DFT results

DFT-PBEsol run on hydroxylated α-cristobalite SiO2(101) (single silanols, 4.9 OH/nm²), band of the Si-O stretch of OH bonded to Ru and Si (mixed with the bend of CH bonded to two C and Ru; one mode per cell) at the reacting site after the step O-H* + RuCp2 → O-Ru(C5H5)* + CpH, simulation cell of 1.6 nm² (remark: not checked against measurements; the product may have lower forms) finished: infrared intensity I⊥ (per cell, field perpendicular to the surface plane) = 64 km/mol
r2SCAN+rVV10 run on Si(100)-(2×1), with one OH and one H on each dimer, and every OH on the same side of the row, band of the bend of OH bonded to Si (mixed with the Si-O stretch of OH bonded to Si; motion of the slab's own bonds; the lower in wavenumber of 2 such; one mode per cell) at the reacting site before the step O-H* + O-MoO2Cl* → (O)2MoO2* + HCl (earlier: MoO2Cl2 binds at O-H and loses Cl as HCl), 1.2 nm² cell (remark: not checked against measurements) finished: infrared intensity I⊥ (per cell, field perpendicular to the surface plane) = 2.9 km/mol